Within DFT (r2SCAN), CaRh2In in Fm-3m is found to have a wavelength at the reflectance minimum of 670 nm and a reflectivity at the dip of 48 %.